4H-SiC, F_{C}, 4H polytype, charge +2, spin 1/2, on the quasi-cubic site of C, about Cs symmetry, nucleus: C with 4 Si at 1.87 to 1.89 Å, 4.55 Å from the atom with the most spin, mean of 2 alike by HSE06 (remark: this charge is never the stable one) → isotropic ¹³C hyperfine coupling constant 17.2 MHz, anisotropic ¹³C HFC A_aniso (A∥ = A_iso + 2A_aniso) 0.54 MHz, ∫(ρ↑ − ρ↓) dV over the atom's Voronoi cell 0.009 electrons, s contribution to the site's PAW-sphere spin magnetisation 0.002 electrons, integrated p spin density inside the atomic PAW sphere 0.003 electrons
diamond (C), Ti_{C}, charge -1, spin 1/2, about D2d symmetry, nucleus: C with 4 C at 1.53 to 1.55 Å, 4.37 Å from the atom with the most spin, mean of 8 alike by HSE06 → isotropic ¹³C hyperfine coupling constant 2.77 MHz, anisotropic ¹³C HFC A_aniso (A∥ = A_iso + 2A_aniso) 0.23 MHz, ∫(ρ↑ − ρ↓) dV over the atom's Voronoi cell 0.001 electrons